Calculated properties

K2Li2SeTe (space group P4mm) by SevenNet-0 (machine-learned potential) -> elastic constant C44 9.69 GPa, Poisson's ratio (Hill average) 0.260, longitudinal speed of sound in a polycrystal 3.314 km/s, transverse speed of sound in a polycrystal 1.887 km/s, elastic Debye temperature 206.5 K
Zr6CrAs2 (zirconium chromium arsenide) (space group #189) by SevenNet-0 (machine-learned potential) -> elastic constant C44 14.29 GPa, Poisson's ratio (Hill average) 0.428, longitudinal speed of sound in a polycrystal 4.560 km/s, transverse speed of sound in a polycrystal 1.620 km/s, elastic Debye temperature 201.0 K